DFT results

| Crystal | Space group | Case | Theory | Average volume per atom [Å^3/atom] |
|---|---|---|---|---|
| Cu4BeZnGe2Se6Te2 | Pm | -0.8% biaxial strain in the (001) plane | PET-OMat-S (machine-learned potential) | 22.7 |